r²SCAN run on 4H-silicon carbide in P6_3mc, No. 186, Cl_{C}-V_{C} pair (remark: Cl_C–v_C(+1) has rearranged away from the named sites) finished: Eb (Cl_{C}^+1 + V_{C}^0 -> (Cl_{C}-V_{C})^+1, positive if bound) = 3.03 eV
HSE06 run on monoclinic gallium oxide, Mg_{Ga}-H_{i} pair finished: Eb (Mg_{Ga}^0 + H_{i}^+1 -> (Mg_{Ga}-H_{i})^+1, positive if bound) = 0.35 eV, Eb (Mg_{Ga}^-1 + H_{i}^+1 -> (Mg_{Ga}-H_{i})^0, positive if bound) = 0.65 eV
HSE06 run on baddeleyite-type hafnium oxide, Mg_{Hf}-Sn_{Hf} pair finished: Eb (Fermi level in the middle of the gap, positive if bound) = 0.06 eV, Eb (Fermi level at the conduction band minimum, positive if bound) = -0.44 eV, Eb (neutral defects, positive if bound) = 0.30 eV
PBE0 run on α-alumina in R-3c, No. 167, Mg_{Al}-V_{Al} pair (remark: Mg_Al–v_Al(0) can rearrange into a lower defect; Mg_Al–v_Al can rearrange into a lower defect; the host may rearrange around v_Al(+1); v_Al can rearrange into a lower defect) finished: Eb (Mg_{Al}^-1 + V_{Al}^+1 -> (Mg_{Al}-V_{Al})^0, positive if bound) = 0.65 eV
HSE06 run on monoclinic zirconia, Ca_{Zr}-La_{Zr} pair finished: Eb (Ca_{Zr}^-2 + La_{Zr}^-1 -> (Ca_{Zr}-La_{Zr})^-3, positive if bound) = -0.23 eV
r²SCAN run on silicon-I, V_{Si}-H_{i} pair finished: Eb (V_{Si}^0 + H_{i}^+1 -> (V_{Si}-H_{i})^+1, positive if bound) = 1.87 eV, Eb (V_{Si}^-1 + H_{i}^+1 -> (V_{Si}-H_{i})^0, positive if bound) = 2.28 eV, Eb (V_{Si}^0 + H_{i}^-1 -> (V_{Si}-H_{i})^-1, positive if bound) = 2.39 eV
HSE06 run on wurtzite gallium nitride in P6_3mc, No. 186, Fe_{Ga}-S_{N} pair finished: Eb (Fermi level at the valence band maximum, positive if bound) = 0.10 eV, Eb (Fermi level in the middle of the gap, positive if bound) = 0.10 eV, Eb (Fermi level at the conduction band minimum, positive if bound) = 0.97 eV, Eb (neutral defects, positive if bound) = 1.42 eV
HSE06 run on monoclinic HfZrO4 (HZO) in Pc, No. 7, V_{Hf}-V_{O} pair, chemically ordered alloy (remark: the host may rearrange around v_Hf–v_O(0); v_Hf can rearrange into a lower defect) finished: Eb (V_{Hf}^-2 + V_{O}^+2 -> (V_{Hf}-V_{O})^0, positive if bound) = 2.14 eV
PBE0 run on h-boron nitride, N_{B}-N_{B} pair (remark: the host may rearrange around N_B–N_B(-1); the host may rearrange around N_B(-1)) finished: Eb (N_{B}^-1 + N_{B}^0 -> (N_{B}-N_{B})^-1, positive if bound) = 0.61 eV
r²SCAN run on w-aluminum nitride, Be_{Al}-S_{N} pair finished: Eb (Be_{Al}^0 + S_{N}^+1 -> (Be_{Al}-S_{N})^+1, positive if bound) = 0.78 eV, Eb (Be_{Al}^-1 + S_{N}^+1 -> (Be_{Al}-S_{N})^0, positive if bound) = 1.47 eV
HSE06 run on diamond (carbon), As_{C}-H_{i} pair (remark: As_C–H_i(+2) is lower with its parts further apart) finished: Eb (Fermi level at the valence band maximum, positive if bound) = -1.16 eV
HSE06 run on α-quartz SiO2 in P3221, N on O's site next to interstitial Na (remark: the host may rearrange around N_O–Na_i(-2); some electrons of N_O–Na_i(-2) may be the host's own; the host may rearrange around Na_i(-1)) finished: Eb (Fermi level at the conduction band minimum, positive if bound) = -0.09 eV
r²SCAN run on zinc-blende gallium phosphide in F-43m, No. 216, O_{P}-Te_{P} pair finished: Eb (O_{P}^+1 + Te_{P}^+1 -> (O_{P}-Te_{P})^+2, positive if bound) = -0.15 eV